## orthorhombic Ti2NiRh5 in Pbam, no. 55
DFT-r2SCAN results
average interband ε₂ between 800 and 2500 nm: 45

## triclinic CaAu6Zn3 in P1, no. 1
DFT-r2SCAN results
average interband ε₂ between 800 and 2500 nm: 61

## tetragonal Hf4NbIn3 in P4/mmm, no. 123
DFT-r2SCAN results
average interband ε₂ between 800 and 2500 nm: 36

## hexagonal SrYNi2P2 in P63/mmc, no. 194
DFT-r2SCAN results
average interband ε₂ between 800 and 2500 nm: 20